Computed values

- HgNi (Pm-3m): WC electronic DOS in a window of about ±0.2 eV centered on the Fermi energy 0.629 states/eV per atom, average Fermi velocity 5.317 10⁵ m/s
- BaPd₂Al₃ (P6/mmm): DFT-HSE06 electronic DOS in a window of about ±0.2 eV centered on the Fermi energy 0.572 states/eV per atom
- WMoSi₂ (Imm2), on the lattice of WTiSi2: DFT-r2SCAN electronic DOS in a window of about ±0.2 eV centered on the Fermi energy 0.740 states/eV per atom, average Fermi velocity 5.073 10⁵ m/s, isotropically averaged Drude plasma energy 6.414 eV, direction-averaged ρλ 6.858 10⁻¹⁶ Ω m²
- Cu₂AgAu (P2/m): DFT-r2SCAN electronic DOS in a window of about ±0.2 eV centered on the Fermi energy 0.288 states/eV per atom, average Fermi velocity 10.96 10⁵ m/s
- BaCu₂Ni (R3m): DFT-HSE06 electronic DOS in a window of about ±0.2 eV centered on the Fermi energy 0.400 states/eV per atom, average Fermi velocity 6.353 10⁵ m/s
- Hf2CoPdGe2 (P3m1): DFT-r2SCAN electronic DOS in a window of about ±0.2 eV centered on the Fermi energy 0.456 states/eV per atom, isotropically averaged Drude plasma energy 2.561 eV, ωp (basal plane) 2.974 eV, intraband plasma frequency ωp (E ∥ c) 1.413 eV, direction-averaged ρλ 24.27 10⁻¹⁶ Ω m², resistivity–mean free path product in the basal plane 18.43 10⁻¹⁶ Ω m²
- Pt₂S₃Te (P3m1): rVV10 electronic DOS in a window of about ±0.2 eV centered on the Fermi energy 0.229 states/eV per atom
- VAu (P4/mmm), on the lattice of VPt: r2SCAN+SOC electronic DOS in a window of about ±0.2 eV centered on the Fermi energy 1.146 states/eV per atom, average Fermi velocity 3.485 10⁵ m/s, isotropically averaged Drude plasma energy 5.739 eV, ωp (basal plane) 6.030 eV, intraband plasma frequency ωp (E ∥ c) 5.108 eV, direction-averaged ρλ 6.174 10⁻¹⁶ Ω m²